Calculated properties

WC predicts that the (110) surface of AlZn4Au5 (P4/mmm, No. 123) (8.9 Å thick film) (remark: doubtful: it includes the strain energy of another functional's geometry) has a surface formation energy of 1.25 J/m2.
SCAN+rVV10 predicts that the (001) surface of TaHf4N4 (I4/m, No. 87) (6.8 Å thick film) has a work function Φ of 3.18 eV.
LDA gives the Zn_Al defect (next to 2 Al, 4 B and 8 Fe) in Al3Fe4B2 (P4/mmm, No. 123) (sublattice concentration 1/12) a D(E) averaged from about 0.4 eV below to about 0.4 eV above E_F of 0.663 states/eV per atom.
LDA predicts that ordered ZnSe0.375Te0.625 (Cm, No. 8) (remark: doubtful: it includes the strain energy of another functional's geometry) has an enthalpy of formation of -0.48 eV/atom.
LDA gives the Nb_Ge defect in Ag2GeTe3 (Cc, No. 9) (sublattice concentration 1/6) (remark: doubtful) a total spin magnetic moment of the cell of 0.400 μ_B and a largest local spin magnetic moment μ_spin of 0.153 μ_B.
r²SCAN gives the (100) surface of AlSc6N7 (C2/m, No. 12) (9.8 Å thick film) a theoretical energy band gap of 1.12 eV.
WC predicts that SnSO5 (C2/c) has a volume of 13.3 A^3/atom.
PBEsol predicts that the H_O defect (4-fold site) in fergusonite NbGdO4 (with 6.25% hydrogen) has a total spin magnetic moment of the cell of 27 μ_B and a largest local spin magnetic moment μ_spin of 6.844 μ_B.
LAK gives Be2SrP2 (I4/mmm, No. 139) (remark: doubtful: it includes the strain energy of another functional's geometry) an enthalpy of formation of -0.77 eV/atom.
HSE06 predicts that the (010) surface of LiSeAsS (Cm, No. 8) (13.2 Å thick film) has a theoretical energy band gap of 1.04 eV.
r²SCAN gives the neutral V_Ni defect (site 2 of 4) in Ni7Ir3 (C2/m, No. 12) (30 atoms per supercell) a D(E) averaged from about 0.4 eV below to about 0.4 eV above E_F of 1.593 states/eV per atom.
SCAN+rVV10 gives Mg6Ba2Ge3 (P-62m, No. 189) a power reflection coefficient at 589 nm of 52.29 %, a n(589 nm) of 4.037, a k at 589 nm of 2.912, a n(193 nm) of 0.620 and a k at 193 nm of 1.677.